bare (010) surface plane of NiSi (Pnma indexing, shortest cell edge along b), reaction [C6H5N]H* + Ru(EtCp)2 → [C6H5N]Ru(EtCp)* + EtCpH (Ru(EtCp)2 = bis(ethylcyclopentadienyl)ruthenium) at a full inhibitor layer of aniline (bound by aniline → C6H6N* + H*; 2.7 per nm²), less one molecule per cell,, lateral cell area 1.13 nm², under 10 Pa of gas by transition-state theory on optB88-vdW//r2SCAN+rVV10 (remark: not checked against measurements; crowded by its periodic images; from a constrained structure, not a true saddle; the final products' energy is unknown; the slab has a lower form; with estimated vibrations) => log10(r_net / s⁻¹) per site at 150 °C, competing reactions neglected -34.0, log10(r_net / s⁻¹) per site at 250 °C, competing reactions neglected -25.9, log10(r_net / s⁻¹) per site at 350 °C, competing reactions neglected -21.9